At the r2SCAN+SOC level, YPdMgGe2 in I-4m2 shows a density of states within about 0.2 eV of the Fermi energy of 0.213 states/eV per atom.
At the LDA (VWN) level, LaYSn2 in P4/mmm shows a density of states within about 0.2 eV of the Fermi energy of 0.954 states/eV per atom.
According to r2SCAN, Mg6AuAg in I4/mmm has a density of states within about 0.2 eV of the Fermi energy of 0.290 states/eV per atom.
At the WC level, TaGaP in P4/nmm shows a density of states within about 0.2 eV of the Fermi energy of 0.374 states/eV per atom.
According to HSE06, Hf4GaGeC2 in P-6m2 has a density of states within about 0.2 eV of the Fermi energy of 0.272 states/eV per atom.
According to AM05, B20 PdAl has a density of states within about 0.2 eV of the Fermi energy of 0.266 states/eV per atom.
According to WC, NbNi6Ga in P4/mmm has a density of states within about 0.2 eV of the Fermi energy of 0.218 states/eV per atom.
According to HSE06, BePbSn2Te4 in P2/m has a density of states within about 0.2 eV of the Fermi energy of 0.050 states/eV per atom.
According to optB88-vdW, LaCo2Sn2B in P4/mmm has a density of states within about 0.2 eV of the Fermi energy of 0.858 states/eV per atom, an electron spin polarization in an energy window around EF of -14.30 % and a maximum atom-resolved spin moment of 0.677 μ_B.
At the AM05 level, LaNi2P2 in I4/mmm (+2% equibiaxial strain in (001), other strain components zero) shows a density of states within about 0.2 eV of the Fermi energy of 0.386 states/eV per atom, a strain energy per atom of 11.97 meV/atom and a direction-averaged in-plane stress σip (positive for tension) of 6.338 GPa.
At the LDA level, HfIr in Pmma shows a density of states within about 0.2 eV of the Fermi energy of 0.616 states/eV per atom and an average Fermi velocity of 5.658 10⁵ m/s.
At the PBEsol level, NbMoAl in Imma shows a density of states within about 0.2 eV of the Fermi energy of 0.709 states/eV per atom, a GH of 80.96 GPa, a Hill Young's modulus EH of 212.9 GPa, a Drude plasma energy ħω_p averaged over directions of 3.583 eV, a direction-averaged resistivity scaling figure of merit (ρ0λ) of 14.97 10⁻¹⁶ Ω m² and a ν (Hill average) of 0.315.